Q: What does HSE06 hybrid DFT give for the (10-10) surface of La3Pt2In3 (P-62m) (20.2 Å film) (remark: doubtful)?
A: The density of states within about 0.2 eV of the Fermi level is 0.546 states/eV per atom.

Q: What does GGA-PBEsol give for the Al6Cu3Ir (11-20) surface (P3m1) (8.3 Å thick film)?
A: The density of states within about 0.2 eV of the Fermi level is 0.280 states/eV per atom.

Task: estimate the r2SCAN meta-GGA result for the (110) surface of DyAg2In (Fm-3m) (4.9 Å film) (remark: doubtful).
Answer: density of states within about 0.2 eV of the Fermi level 0.922 states/eV per atom

Task: estimate the HSE06 hybrid DFT result for OZr2 (P42/mnm).
Answer: density of states within about 0.2 eV of the Fermi level 0.378 states/eV per atom